Simulation summary

Compound	Symmetry	System	Method	Remark	Result
monoclinic HfO2	P21/c	interstitial F next to interstitial H, charge +1, C1 symmetry, local vibrational mode: the 2nd highest of 3, a bend or wag of H across its bond to O	PBEsol at r2SCAN's lattice	-	ν_harm 895 cm-1
methylated amorphous SiO2 (a model of SiOCH), with 2.8 Si-CH3 and 1.4 OH per nm²	-	reaction C-H* + RuO4 → C-(RuO4·H)* at a full inhibitor layer of HCOOH (bound by HCOOH + OH* → CHO2* + H2O; 1.4 per nm²), 1.45 nm² cell, gas at 10 Pa	transition-state theory on r2SCAN+rVV10	not checked against measurements; one patch of a glass that a learned potential made; the slab may have a lower form; with estimated vibrations	log10 of the attempt frequency for reaction from the adsorbed state in s⁻¹ at 250 °C 11.4; log10 of the surface reaction rate constant relative to the adsorbed state, k in s⁻¹, T = 250 °C -0.7